First-principles data

Cu substituting for Si at the coincidence interface of Si-terminated CoSi2(111) with Ru(0001), one solute atom per 0.86 nm², matched at 7:13 surface cells, rotated by 5.2°, Ru strained by 2% and 2%; r²SCAN (remark: not checked against measurements; an idealized interface, with no sites tried inside the Ru; the conductor would break within itself first); substitutional-solute segregation energy to the CoSi2 fracture surface from bulk CoSi2 (negative for favorable segregation): -0.26 eV